{"compound": "Hf2N2S", "space_group": "P63/mmc", "method": "GGA-PBEsol", "remark": "without LO-TO splitting", "top zone-centre optical mode [cm⁻¹]": 634}
{"compound": "Li2Mg2TlGaO6", "space_group": "C2", "method": "r²SCAN", "remark": "without LO-TO splitting", "top zone-centre optical mode [cm⁻¹]": 598}
{"compound": "Hf2Ru6C", "space_group": "Fm-3m", "method": "GGA-PBEsol", "remark": "without LO-TO splitting", "top zone-centre optical mode [cm⁻¹]": 584}
{"compound": "Cd2Mg3S2Te3", "space_group": "R3m", "system": "(0001) in-plane biaxial strain of -1%", "method": "GGA-PBEsol", "remark": "without LO-TO splitting", "top zone-centre optical mode [cm⁻¹]": 305}